{"formula": "OH-terminated m-ZrO2(-111) (4.5 bridging OH nm⁻²)", "case": "surface Zr atom (bonded to 6 O, and to N of the adsorbate; 1.3 Å below the adsorbate-free surface's top heavy atom) beside the adsorbed product of the step O-H* + O-Hf(NMe2)3* → (O)2Hf(NMe2)2* + HNMe2 (earlier: Hf(NMe2)4 binds at O-H and loses NMe2 as HNMe2), coverage 0.75 × 10¹⁴ cm⁻²", "xc": "HSE06 ΔSCF on r2SCAN+rVV10 geometries", "remark": "its lab check passed, but had no case like this; its calibration, in a metal, may not carry over; the product may have lower forms; less sure for a transition metal in a compound", "core-level Zr 3d5/2 binding energy (from the vacuum level of the adsorbate-free surface, calibrated to one measured line) [eV]": 186.00}
{"formula": "adsorbed Ti5 cluster on an α-cristobalite SiO2(101) slab with areal densities of 2.4 nm⁻² for OSi(CH3)3 and 2.4 nm⁻² for OH", "case": "most stable three-dimensional or standing geometry", "xc": "r2SCAN+rVV10", "remark": "may include a change of the surface itself; an atom lies within the surface", "shortest Ti-Ti distance within the cluster [Å]": 2.45, "shortest distance to a surface H atom [Å]": 2.11, "net Bader charge on the cluster [e]": 0.80, "net Hirshfeld spin moment on the cluster [μB]": 0.2, "adhesion energy against the free cluster frozen in this shape (positive if bound) [eV]": 1.81}
{"formula": "Co/Si-terminated CoSi2(110) with B in a subsurface interstitial position", "case": "B coverage of 1.2 atoms/nm², most favorable site 2.15 to 4.3 Å beneath the surface", "xc": "rev-vdW-DF2", "height of B above the clean surface's top atoms [Å]": -2.72, "distance from B to the nearest Co [Å]": 1.98, "distance from B to the nearest Si [Å]": 1.99, "Bader charge of B [e]": -0.69}
{"formula": "the aqueous cleavage of the Ta-O bond of TaO(OH)2-OTaO(OH)2 (a cluster model of Ta2O5) by OH⁻", "case": "1 further explicit water, etchant at 1 mol/L, hydrolysis", "xc": "PBE0-D3(BJ)/SMD//B3LYP-D4", "remark": "this method missed its lab check; the metal has fewer neighbors than in many solids, so may react far more easily than its film; the metal may hold too few waters; with so few waters the barrier may be far off; ωB97M-V's barriers on metals are below measured ones; forms with a further bridge, which can be much lower, were left out", "Gibbs energy barrier at 25 °C (largest rise from the reactants or any minimum reached first) [kJ/mol]": 39.4, "log10 of the Eyring rate per bond in s⁻¹ (25 °C, 1 mol/L of etchant)": 5.9}
{"formula": "Ni2Si", "sg": "No. 62", "case": "Br interstitial (Br(i)), Br kicks out one Si and occupies its site, Br2 partial pressure of 1 bar, neglecting compound formation", "xc": "r²SCAN", "remark": "not checked against measurements; the whole cell distorts with the interstitial, so it may depend much on the cell's size; the small cell strains the interstitial, raising its energy", "log10 of the solubility in Br atoms per host atom (100 °C)": -107.3, "log10 of the solubility in Br atoms per host atom (400 °C)": -61.5, "log10 of the solubility in Br atoms per host atom (800 °C)": -40.2}
{"formula": "C", "sg": "Fd-3m", "case": "Hf on C's site, charge -1, spin 1/2, about D2d symmetry, nucleus: C with 3 C at 1.49 Å and 1 Hf at 1.92 Å, 1.92 Å from the atom with the most spin, mean of 4 alike", "xc": "HSE06", "principal ¹³C hyperfine value (smallest in size) [MHz]": -9.07, "principal ¹³C hyperfine value (middle in size) [MHz]": -9.47, "principal ¹³C hyperfine value (largest in size) [MHz]": -10.7, "core-polarization part of the isotropic ¹³C hyperfine coupling [MHz]": 1.88}
{"formula": "ZrCp(NMe2)3 adsorbed on bare Al(111)", "case": "coverage 0.91 per nm², intact", "xc": "r2SCAN+rVV10", "remark": "this method missed its lab check; partly dissociated, with a bond stretched by over 18%", "adsorption energy (negative if bound) [eV]": -1.18}
{"formula": "Ta4N5", "sg": "I4/m", "case": "F trapped at a vacancy of N, the lowest of the inequivalent N sites, F next to 4 Ta and 12 N, including the vacancy's formation, F taken from F2 gas, removed N referred to the pure element", "xc": "PBEsol on rescaled r2SCAN geometries", "remark": "not checked against measurements", "solution energy (without zero-point energy) [eV]": 0.24, "solution energy (with zero-point energy from r2SCAN) [eV]": 0.25}
{"formula": "a single Mn adatom on Os(0001)", "xc": "PBEsol", "remark": "the same calculation in r2SCAN+rVV10 missed its lab check on barriers", "hopping diffusion barrier in the easiest direction [eV]": 0.260}
{"formula": "ZrB2", "sg": "No. 191", "case": "Nb solute, chemical-potential range limited by precipitation of the pure elements or by vacancies forming spontaneously, without other compounds as competing phases", "xc": "r²SCAN", "remark": "not checked against measurements; may not be converged with the cell's size; this route is in doubt", "equilibrium activation energy of diffusion as an interstitial, from its most stable site (Zr-rich) [eV]": 13.77, "equilibrium activation energy of diffusion as an interstitial, from its most stable site (B-rich) [eV]": 16.97}
{"formula": "H-terminated Ge(111) (one H per surface Ge atom)", "case": "etch step (*Ge)3GeF + HF(g) + NH3(g) → (*Ge)2GeF2 + *GeH + NH3(g) (HF breaking the Ge-Ge back bond, with NH3 as the proton's relay), A_cell = 1.25 nm²", "xc": "rev-vdW-DF2//r2SCAN+rVV10", "remark": "not checked against measurements", "reaction energy (from the separated reactants to the separated products) [eV]": 0.34}
{"formula": "(2×1) Si(100) with one fluorine atom chemisorbed on each atom of the surface dimers", "case": "etch step (*Si)2SiF2 + Cl2(g) → (*Si)SiClF2 + *SiCl (Cl2 breaking the Si-Si back bond; once the site has reacted with 1 F2), A_cell = 1.18 nm²", "xc": "r2SCAN+rVV10", "remark": "so low a frequency is only rough", "lower bound on the transition state's imaginary frequency [cm-1]": 68}
{"formula": "amorphous indium-zinc oxide (1:2 In:Zn)", "case": "O atom (bonded to 1 In and 4 Zn; 3.18 Å from the defect) at an O vacancy (charge +2; the missing O was bonded to 2 In and 2 Zn; nearest metals In at 2.2 Å, Zn at 2.2 Å, In at 2.3 Å, Zn at 2.8 Å and Zn at 3.4 Å)", "xc": "HSE06 on r2SCAN geometries", "remark": "such values missed their lab check; a learned potential made the glass", "quadrupole coupling C_Q of ¹⁷O [MHz]": -1.78}
{"formula": "gas-phase ligand exchange between TaI5 and BCl3 to form TaClI4 and BCl2I", "xc": "PW6B95-D3(BJ)//ωB97X-D3(BJ)", "remark": "not checked against measurements", "reaction enthalpy at 298 K [kJ/mol]": 16.8}
{"formula": "wurtzite Al0.67Sc0.33N(0001) thin-film capacitor with its top and bottom Pt(111) electrodes shorted together", "case": "8 cation planes thick, ordered alloy with zigzag chains of the rarer cation, fcc Pt strained to fit the film, abrupt single-domain model, polarized from bottom to top, with one added N atom in the layer of cation plane 6 from the bottom, one per 55 Å², neutral cell", "xc": "PBEsol on r2SCAN+rVV10 geometries", "remark": "not checked against measurements", "formation energy of the added N (relative to N2 at 0 K, uncorrected) [eV]": 2.76}
{"formula": "As on Ga's site near the interface of Al2O3 on In0.5Ga0.5As(110)", "case": "9.1 Å into the In0.5Ga0.5As from interface 2, the lower (110) face of In0.5Ga0.5As against Al2O3, at a site bonded to 4 As", "xc": "TASK", "remark": "one site in one model; the same calculation in HSE06 missed its lab check", "transition level above valence band of In0.5Ga0.5As (+2/+1) [eV]": 0.10, "transition level above valence band of In0.5Ga0.5As (+1/0) [eV]": 0.51}